Simulation summary

Q: What does hybrid DFT (HSE06) give for neutral V_Al (site 1 of 3) in tetragonal Al₆GaN₈Y in P4̄2m (32-atom cell, from the pure elements) (remark: doubtful: it includes the strain energy of another functional's geometry)?
A: The defect formation energy is 7.79 eV.

Task: estimate the vdW-DF3-opt2 result for neutral Si_P in monoclinic La₆P₂S₃Si in C2/m (36-atom cell, from the pure elements) (remark: doubtful: it includes the strain energy of another functional's geometry).
Answer: defect formation energy 2.11 eV

Task: estimate the DFT (r2SCAN) result for a neutral Sb-on-Bi antisite in Cs4Cu2SbBi in Amm2 (32-atom cell, from the pure elements).
Answer: defect formation energy -0.37 eV

Task: estimate the BEEF-vdW result for a neutral Sr vacancy in SrIn4Ga3 in P4/mmm (32-atom cell, from the pure elements) (remark: doubtful: it includes the strain energy of another functional's geometry).
Answer: defect formation energy 1.67 eV

Q: What does BLYP give for neutral Hᵢ in trigonal BaO₆RuSb in P312 (27-atom cell, from the pure elements) (remark: doubtful: it includes the strain energy of another functional's geometry)?
A: The defect formation energy is -0.53 eV.

Task: estimate the r²SCAN+SOC result for neutral V_Pt in rhombohedral Ba₂PtSi in R3m (28-atom cell, from the pure elements) (remark: doubtful: it includes the strain energy of another functional's geometry).
Answer: defect formation energy 2.32 eV

Task: estimate the r²SCAN+rVV10 result for neutral Oᵢ in tetragonal MgNiPt₂ in P4/mmm (32-atom cell, from the pure elements) (remark: doubtful: it includes the strain energy of another functional's geometry).
Answer: defect formation energy 1.69 eV

Q: What does SOGGA11 give for a neutral Co vacancy in La2CoCuC in P4/mmm (30-atom cell, from the pure elements) (remark: doubtful: it includes the strain energy of another functional's geometry)?
A: The defect formation energy is 3.41 eV.

Task: estimate the DFT-LDA result for a neutral Br vacancy (site 2 of 2) in Cs2AsBr5 in I4mm (32-atom cell, from the pure elements) (remark: doubtful: it includes the strain energy of another functional's geometry).
Answer: defect formation energy 2.19 eV

Task: estimate the PET-OMat-S (machine-learned potential) result for neutral Sb_In in tetragonal InSbTe₂ in P4/mmm (32-atom cell, from the pure elements).
Answer: defect formation energy 0.48 eV

Q: What does vdW-DF2 give for neutral Oᵢ in tetragonal In₂Pd₉Y in P4/mmm (24-atom cell, from the pure elements) (remark: doubtful: it includes the strain energy of another functional's geometry)?
A: The defect formation energy is -0.11 eV.

Task: estimate the r²SCAN+SOC result for neutral Ge_Ir in monoclinic Ge₄IrRh₃ in Pm (32-atom cell, from the pure elements) (remark: doubtful: it includes the strain energy of another functional's geometry).
Answer: defect formation energy 1.30 eV